DFT results

Si jump along Si³⁺ → Si³⁺ → O in Si(001)/SiO$_{2}$ interface model B (entry no. 1, Si-Si bond length of 2.26 Å, Si-O-Si bond angle of 123°); PET-MAD (a learned potential); formation energy with the atom's chemical potential taken in crystalline Si: 4.08 eV; E$_{mig}$: 0.697 eV
Σ5 (100) twist grain boundary in Cu (structure 2); r²SCAN (on a learned potential's structure, coarse mesh); grain boundary energy (GBE): 1.11 J/m2
Tl hopping along Si¹⁺-Au(for O)-Si⁴⁺ at a Si(110)/SiO2 interface, model C (across 9: Si-O-Si 135°) with charge +1; PET-MAD (a learned potential); energy after the jump minus energy before: -3.62 eV; E$_{mig}$: 0.174 eV
(10-14) ruthenium grain boundary in its second structural form; r²SCAN; grain boundary energy (GBE): 1.90 J/m2; excess volume: 0.279 Å; specific resistance AR: 0.5113 fΩ m²
a-Ti$_{0.50}$Si$_{0.50}$/Si contact with Si-site In in the film (wide sample #10, site #10, neighbors 4 × Ti, 3 × Si); r²SCAN (unrelaxed); segregation energy relative to the bulk: -1.49 eV; change in n-type Schottky barrier height: 0.00818 eV
a (20-21) grain boundary in Ru with O in hole 1 and O in hole 2; PET-MAD (a learned potential); segregation energy normalized by the number of defects: -1.30 eV; grain boundary energy (GBE): -0.915 J/m2; excess volume: 0.685 Å